Crystal, System, Method, Remark, Vertical transition level for charge 0 to -1 above the VBM of 4H-SiC [eV], Relaxation energy after the vertical transition from charge 0 to -1 [eV], Vertical transition level for charge -1 to 0 above the VBM of 4H-SiC [eV], Relaxation energy after the vertical transition from charge -1 to 0 [eV], "Total mass-weighted displacement, 0/-1 [amu^½ Å]"
a C dangling bond (backed by three Si) near the interface of SiO2 on 4H-SiC(1-100), 1.4 Å into the 4H-SiC from interface 2, hybrid DFT (HSE06), one site in one model; this method failed its lab check, 2.31, 0.60, 1.12, 0.60, 1.2